| crystal | space group | system | theory | remark | isotropic ¹⁸³W hyperfine coupling a [MHz] |
|---|---|---|---|---|---|
| HZO (HfZrO4) | Pc, no. 7 | aluminum-tungsten pair (AlZr–WHf), polar orthorhombic phase, Hf and Zr in alternate (001) planes, charge 0, spin 1/2, about C1 symmetry, nucleus: W with 7 O at 1.91 to 2.25 Å, part of the defect and with the most spin | DD-PBE0 on HSE06 geometries | transition-metal guests' couplings missed their lab check; much of the isotropic part may be the PAW potential's error; the PAW potential made test molecules' isotropic parts too large; the orbital term is left out, and may be large; the isotropic part lacks core polarization | -197 |